DFT results

F on O's site in monoclinic HfO2 (P21/c) (charge 0, spin 1/2, on the O site with 3 Hf at a mean 2.08 Å, about C1 symmetry) was studied in DD-PBE0 on HSE06 geometries, where its net unpaired spin on all fluorine atoms combined equals 0.01 electrons, its net unpaired spin on all hafnium atoms combined equals 0.64 electrons and its net unpaired spin on all oxygen atoms combined equals 0.35 electrons.